DFT results

Ta3Fe2Au in P4/mmm
functional: HSE06
remark: doubtful: a missing or small moment may come from starting with too little spin, or none
formation energy per atom: 0.27 eV/atom

monoclinic Ca₂LaNbO₆ in P2₁/c, #14
functional: r2SCAN
directionally averaged hole effective mass (harmonic mean): 3.165 m_e

monoclinic CaCu₃Si₂ in C2/m, #12
functional: vdW-DF-cx
remark: doubtful: it includes the strain energy of another functional's geometry
formation energy per atom: -0.31 eV/atom

chalcopyrite copper gallium telluride in I4̄2d, #122, +1% uniaxial deformation along [110], cell otherwise fixed
functional: GW (G0W0@PBE)
computed band-gap energy: 0.90 eV
observed: unstrained CuGaTe2 (chalcopyrite, I-42d): band gap = 1.23 eV